Calculated properties

According to DFT-PBEsol, Sr₂Nb₂O₇ [C2/m] has a formation energy of -2.94 eV per atom.